DFT-PBEsol predicts that a slab cut parallel to the (11-20) plane of NaBiS₂ (~8 Å slab cut parallel to {110} of the cubic parent structure, with Sb occupying the outermost Bi sites) has an average nearest-neighbour interatomic distance of 2.585 Å, an out-of-plane distance between the outermost atoms of 6.091 Å and a shortest interatomic distance between a substituted site and the remainder of the film of 2.475 Å.

DFT-PBEsol gives a (110)-oriented L10 FePt surface (t_film = 11.4 Å) an average nearest-neighbour interatomic distance of 2.621 Å, a z_max − z_min of the slab's atomic positions of 9.436 Å and a shortest interatomic distance of 2.601 Å.

DFT-PBE gives a (110)-oriented NbRu₂Al surface (#123) (t_film = 6.6 Å) an average nearest-neighbour interatomic distance of 2.611 Å, a z_max − z_min of the slab's atomic positions of 4.580 Å and a shortest interatomic distance of 2.532 Å.

DFT-PBEsol gives a (101)-oriented Bi₂O₂Te surface (#139) (t_film = 11.4 Å) an average nearest-neighbour interatomic distance of 2.401 Å, a z_max − z_min of the slab's atomic positions of 9.694 Å and a shortest interatomic distance of 2.163 Å.

DFT-PBEsol gives a (010)-oriented IrCo₅ surface (#65) (t_film = 10.5 Å) an average nearest-neighbour interatomic distance of 2.452 Å, a z_max − z_min of the slab's atomic positions of 8.749 Å and a shortest interatomic distance of 2.410 Å.

PBE+D3(BJ) gives an atomically thin sheet of HfZrSe₂Te₂ (#10) (2-layer) an average nearest-neighbour interatomic distance of 2.742 Å, an out-of-plane distance between the outermost atoms of 10.23 Å and an avg. interlayer spacing of 6.452 Å.

DFT-PBE predicts that a (010)-oriented Hf₃WO₈ surface (#65) (t_film = 6.9 Å) has an average nearest-neighbour interatomic distance of 1.989 Å, a z_max − z_min of the slab's atomic positions of 6.180 Å and a shortest interatomic distance of 1.861 Å.

DFT-PBEsol predicts that a (100)-oriented Pd₂Au₃ surface (#12) (t_film = 4.0 Å) has an average nearest-neighbour interatomic distance of 2.740 Å and a z_max − z_min of the slab's atomic positions of 2.571 Å.

r2SCAN+D3(BJ) predicts that an atomically thin sheet of Hf₃Zr₂S₁₀ (#12) (number of layers: 1) has an average nearest-neighbour interatomic distance of 2.543 Å, an out-of-plane distance between the outermost atoms of 2.900 Å, an a-axis length of 3.649 Å and a b of 31.57 Å.

DFT-PBEsol gives a (10-10)-oriented Cd₃SSe₂ surface (#164) (t_film = 13.6 Å) an average nearest-neighbour interatomic distance of 2.571 Å, a z_max − z_min of the slab's atomic positions of 13.08 Å and a shortest interatomic distance of 2.458 Å.

DFT-PBEsol gives a (10-10)-oriented HgZnSe₂ surface (#186) (t_film = 10.8 Å) an average nearest-neighbour interatomic distance of 2.466 Å, a z_max − z_min of the slab's atomic positions of 9.700 Å and a shortest interatomic distance of 2.380 Å.

DFT-r2SCAN predicts that a (110)-oriented half-Heusler YAuSn surface (t_film = 9.4 Å) has an average nearest-neighbour interatomic distance of 2.842 Å, a z_max − z_min of the slab's atomic positions of 7.487 Å and a shortest interatomic distance of 2.774 Å.

DFT-PBE predicts that a (100)-oriented Ti₂SeS surface (#44) (t_film = 5.0 Å) has an average nearest-neighbour interatomic distance of 2.474 Å, a z_max − z_min of the slab's atomic positions of 4.150 Å and a shortest interatomic distance of 2.421 Å.

DFT-PBE gives a (010)-oriented Ta₂AsP surface (#44) (t_film = 3.4 Å) an average nearest-neighbour interatomic distance of 2.462 Å, a z_max − z_min of the slab's atomic positions of 4.804 Å and a shortest interatomic distance of 2.424 Å.

DFT-PBEsol gives a (001)-oriented Ba₂CuO₃ surface (#71) (t_film = 13.0 Å) an average nearest-neighbour interatomic distance of 2.181 Å, a z_max − z_min of the slab's atomic positions of 10.29 Å and a shortest interatomic distance of 1.890 Å.

DFT-PBEsol predicts that a (010)-oriented Pb₂SeTe surface (#26) (t_film = 22.6 Å) has an average nearest-neighbour interatomic distance of 2.970 Å, a z_max − z_min of the slab's atomic positions of 21.73 Å and a shortest interatomic distance of 2.812 Å.

PBE+D3(BJ) predicts that a sheet of MoSTe (P-3m1) (3 layers) has an average nearest-neighbour interatomic distance of 2.515 Å, an out-of-plane distance between the outermost atoms of 16.34 Å and an avg. interlayer spacing of 6.477 Å.

DFT-PBEsol predicts that a (11-20)-oriented InBP₂ surface (#156) (t_film = 5.4 Å) has an average nearest-neighbour interatomic distance of 2.083 Å, a z_max − z_min of the slab's atomic positions of 4.272 Å and a shortest interatomic distance of 1.901 Å.

DFT-PBEsol gives a (110)-oriented HfPdAl surface (#216) (t_film = 6.5 Å) an average nearest-neighbour interatomic distance of 2.551 Å, a z_max − z_min of the slab's atomic positions of 4.275 Å and a shortest interatomic distance of 2.521 Å.

DFT-r2SCAN gives a (010)-oriented In₂AlPAs₂ surface (#44) (t_film = 6.2 Å) an average nearest-neighbour interatomic distance of 2.520 Å, a z_max − z_min of the slab's atomic positions of 4.474 Å and a shortest interatomic distance of 2.466 Å.

DFT-PBEsol gives a (11-20)-oriented CoFe surface (#166) (t_film = 5.0 Å) an average nearest-neighbour interatomic distance of 2.386 Å, a z_max − z_min of the slab's atomic positions of 3.697 Å and a shortest interatomic distance of 2.365 Å.

DFT-PBE predicts that a (010)-oriented TiTaAl₄ surface (#38) (t_film = 7.9 Å) has an average nearest-neighbour interatomic distance of 2.727 Å, a z_max − z_min of the slab's atomic positions of 6.139 Å and a shortest interatomic distance of 2.663 Å.

DFT-PBEsol predicts that a (110)-oriented fcc Al surface (t_film = 17.0 Å) has an average nearest-neighbour interatomic distance of 2.809 Å, a z_max − z_min of the slab's atomic positions of 15.53 Å and a shortest interatomic distance of 2.782 Å.

DFT-PBE predicts that a (010)-oriented BaSeS surface (#9) (t_film = 4.9 Å) has an average nearest-neighbour interatomic distance of 2.524 Å, a z_max − z_min of the slab's atomic positions of 3.714 Å and a shortest interatomic distance of 2.263 Å.